Crystal, Symmetry, System, Theory, Remark, Result
AuBiS2, R-3m, +1.5% biaxial strain in the (0001) plane, DSH, -, calculated electronic band gap 1.43 eV
orthorhombic NbMoPtAl5, #25, -, DFT-PBEsol, -, DOS near EF (about ±0.2 eV) 0.430 states/eV per atom; G_VRH 89.77 GPa; Hill Young's modulus EH 226.1 GPa; Poisson's ratio from the Hill-averaged bulk and shear moduli 0.259; longitudinal wave speed cL in a polycrystal 6.239 km/s; transverse acoustic velocity vT in polycrystalline form 3.556 km/s
cubic MgRh3B, #221, -, DFT (LDA), -, Poisson's ratio from the Hill-averaged bulk and shear moduli 0.275; longitudinal wave speed cL in a polycrystal 6.447 km/s; transverse acoustic velocity vT in polycrystalline form 3.593 km/s; elastic Debye temperature θD 505.9 K
cubic CuNiP, #216, -, DFT-r2SCAN, -, stiffness matrix element C44 68.78 GPa; Poisson's ratio from the Hill-averaged bulk and shear moduli 0.333; longitudinal wave speed cL in a polycrystal 5.985 km/s; transverse acoustic velocity vT in polycrystalline form 2.996 km/s; elastic Debye temperature θD 430.9 K
monoclinic Ag2InGaSe2Te2, #5, -, DFT-HSE06, -, lowest optical-branch frequency at the BZ center (negative for an imaginary mode) 27.54 cm^-1
hexagonal Ta4SbC2As, #187, -, DFT (LDA), -, formation energy -0.53 eV/atom
orthorhombic Sc2Co3Ir3B4, #65, -, DFT-HSE06, doubtful: it relaxed to a cell whose proportions differ from the given one's by over 8%, calculated electronic band gap 0.00 eV
rhombohedral Cd4ZnSe5, #166, -, DFT-PBEsol, -, DOS near EF (about ±0.2 eV) 0.319 states/eV per atom
monoclinic ZrTiGe2, #10, -, DFT-r2SCAN, -, formation energy -0.56 eV/atom
rhombohedral CaPtBr6, #148, -, DFT-PBEsol, -, calculated Eg (direct) 1.261 eV
In2AlGaTe4, Cm, -, DFT (LDA), -, volume 28.3 Å^3/atom
CdZn3Te4, P-4m2, -, DFT-HSE06, without LO-TO splitting, highest Γ-point phonon frequency 192 cm^-1
cubic MgCu4In, #216, -, rVV10, -, DOS near EF (about ±0.2 eV) 0.458 states/eV per atom
Ca4PBiBr2, P2/m, -, DFT-r2SCAN, -, average distance from the Bi site to its 6 nearest neighbors 3.050 Å
orthorhombic germanium monosulfide, -, +1.5% shear strain between [010] and [100], optB88-vdW, -, lowest optical-branch frequency at the BZ center (negative for an imaginary mode) 41.60 cm^-1
rhombohedral Ba2GaAl, #160, -, DFT (LDA), doubtful, DOS near EF (about ±0.2 eV) 0.731 states/eV per atom; Fermi velocity averaged over the Fermi surface 2.376 10⁵ m/s
trigonal Cd2HgZn3S6, #156, +2% biaxial strain in the (10-10) plane, Stillinger-Weber (force field), -, strain energy Es 7.252 meV/atom; direction-averaged in-plane stress σip (positive for tension) 2.493 GPa
MoPd2Au2, P-3m1, -, DFT-r2SCAN, -, unit-cell parameter a 2.807 Å; length of lattice vector c 11.80 Å; theoretical density 14.49 g cm⁻³; nearest-neighbor distance averaged over all atoms 2.756 Å
Mg2CdSnS4, R3m, -, DFT (LDA), -, formation energy -1.00 eV/atom
orthorhombic Hf2ZrTiO8, #44, -, DFT-HSE06, -, unit-cell parameter a 6.733 Å; lattice constant b 6.752 Å; length of lattice vector c 6.309 Å; theoretical density 7.226 g cm⁻³; nearest-neighbor distance averaged over all atoms 2.008 Å
rhombohedral La3C, #166, on the lattice of Y3C, DFT-r2SCAN, -, DOS near EF (about ±0.2 eV) 1.055 states/eV per atom; Fermi velocity averaged over the Fermi surface 2.937 10⁵ m/s; free-carrier plasma energy averaged over all directions 3.843 eV; in-plane Drude plasma frequency 3.832 eV; Drude ħω_p (c-axis component) 3.866 eV; orientationally averaged ρλ figure of merit 13.08 10⁻¹⁶ Ω m²
L12 ZnPt3, Pm-3m, -, DFT-r2SCAN, without LO-TO splitting, highest Γ-point phonon frequency 194 cm^-1
In3GaS4, Cmcm, -, DFT-PBEsol, -, orientationally averaged effective hole mass (harmonic average) 0.452 m₀; G_VRH 12.16 GPa; Hill Young's modulus EH 30.98 GPa; Poisson's ratio from the Hill-averaged bulk and shear moduli 0.274; longitudinal wave speed cL in a polycrystal 2.887 km/s
monoclinic CoV2S6, #12, -, HISS, -, magnetic moment 0.11 μB per atom